According to HSE06, scandium at the hafnium position paired with lanthanum at the hafnium position (ScHf–LaHf) in ferroelectric orthorhombic HfO$_{2}$ (remark: the host may rearrange around La_Hf–Sc_Hf(+1)) has a net spin moment (charge +1) of 1 μB.
According to HSE06, gallium at the aluminum position (GaAl) in theta-Al$_{2}$O$_{3}$ has a net spin moment (charge 0) of 0 μB.
According to HSE06, titanium at the zirconium position paired with gallium at the zirconium position (TiZr–GaZr) in monoclinic ZrO$_{2}$ [No. 14] (remark: the host may rearrange around Ga_Zr–Ti_Zr(+1)) has a net spin moment (charge +1) of 2 μB.
At the HSE06 level, an interstitial hydrogen atom paired with platinum on a lattice site ($\mathrm{H_{i}}$–$\mathrm{Pt_{Si}}$) in diamond cubic Si shows a net spin moment (charge +1) of 0 μB and a net spin moment (charge 0) of 1 μB.